Simulation summary

Cr at the Sn position (Cr_{Sn}) in Cu2CdSnTe4 [I-42m] was studied in r2SCAN+rVV10 with HSE06 band edges, where its transition level above valence band (0/-1) equals 0.54 eV and its transition level below conduction band (0/-1) equals 0.16 eV. A randomly substituted solid solution of MoSTe [P63/mmc] was studied in r2SCAN+rVV10, where its mixing energy equals 26.3 meV/atom, its interaction parameter equals 0.158 eV per shared site, its density equals 6.34 g/cm³ and its volume above Vegard's law equals 3.0 %. Within r2SCAN+rVV10 with HSE06 band edges, a Mg antisite on the Sn site (Mg_{Sn}) in MgHgSn2P4 [I-4] (crystallographic site 2d, (x, y, z) = (0, 0.5, 0.75)) (remark: further charges may be stable) is found to have a transition level above valence band (-1/-2) of 0.37 eV and a transition level below conduction band (-1/-2) of 0.98 eV. Within r2SCAN+rVV10, the (010) surface of Ba2BiAlS5 [Pnma] (ending in Ba over S, from the bulk band edges) is found to have an ionization potential of 4.17 eV.